Simulation summary

| compound | symmetry | system | functional | remark | formation energy [eV] |
|---|---|---|---|---|---|
| hexagonal Mg7Zn | P-6m2 | v_Zn^0 center, 48-atom cell, Zn-rich | SCAN+rVV10 | doubtful: it includes the strain energy of another functional's geometry | 1.12 |
| triclinic GaAl2PSb2 | P1 | P_Sb^0 center (site 2 of 4), 24-atom cell, from the pure elements | HSE06 hybrid DFT | doubtful: it includes the strain energy of another functional's geometry | -0.69 |
| orthorhombic Na4Ag2PSb | Amm2 | Na_Ag^0 center, 32-atom cell, from the pure elements | DFT-LDA | doubtful: it includes the strain energy of another functional's geometry | 0.01 |
| cubic RhPdCuIn | F-43m | v_Pd^0 center, 32-atom cell, from the pure elements | DFT (PBEsol) | - | 1.35 |
| monoclinic Mg5Zn3O8 | Pm | v_O^0 center (site 5 of 8), 32-atom cell, from the pure elements | MACE-MPA-0 (machine-learned potential) | - | 7.23 |
| orthorhombic TiTaMo2Al8 | Imm2 | v_Al^0 center (next to 8 Al, 2 Mo, 1 Ta and 1 Ti), 36-atom cell, from the pure elements | mBEEF | doubtful: it includes the strain energy of another functional's geometry | 1.43 |
| monoclinic Ba3Zn2Sn2 | C2/m | v_Sn^0 center, 28-atom cell, from the pure elements | DFT (PBEsol) | - | 1.65 |
| orthorhombic La2PdAs | Cmcm | Pd_As^0 center, 32-atom cell, from the pure elements | r2SCAN meta-GGA | - | 2.63 |
| tetragonal BaCu2Sb2 | P4/nmm | v_Sb^0 center (4-fold site), 30-atom cell, from the pure elements | optB88-vdW | doubtful: it includes the strain energy of another functional's geometry | 0.50 |
| rhombohedral KNaSn2Cl6 | R3 | v_Cl^0 center (site 1 of 2), 30-atom cell, from the pure elements | r2SCAN meta-GGA | - | 3.27 |
| Ba3Pt7Sn2 | C2/m | neutral Pt vacancy (6-fold site), 36-atom cell, from the pure elements | PET-OMAD-S (machine-learned potential) | - | 1.91 |
| monoclinic ScInGaN3 | C2/m | v_Sc^0 center, 24-atom cell, from the pure elements | DFT-LDA | doubtful: it includes the strain energy of another functional's geometry | 9.13 |
| rhombohedral Mg3ZrCu4 | R-3m | Zr_Mg^0 center (14-fold site), 32-atom cell, from the pure elements | DFT (PBEsol) | - | 0.09 |
| trigonal Pt5S5Se3Te2 | P3m1 | v_Te^0 center (site 2 of 2), 45-atom cell, from the pure elements | rev-vdW-DF2 | doubtful: it includes the strain energy of another functional's geometry | 1.14 |
| Cs2SnBr4I2 | I4/mmm | neutral I-on-Br antisite, 36-atom cell, from the pure elements | r2SCAN+D3(BJ)+SOC | doubtful: it includes the strain energy of another functional's geometry | 0.47 |
| triclinic Pt2Pd4GeSi2 | P1 | Pd_Pt^0 center (3-fold site), 27-atom cell, from the pure elements | r2SCAN+D3(BJ)+SOC | doubtful: it includes the strain energy of another functional's geometry | -0.23 |